DFT results

Ag$_3$Se$_4$Ta (P$\bar{4}$3m, No. 215) | r²SCAN and r²SCAN+rVV10 (remark: signs depend on the cell's orientation) | lattice-mediated part of the Pockels coefficient r$_{41}$: -0.19 pm/V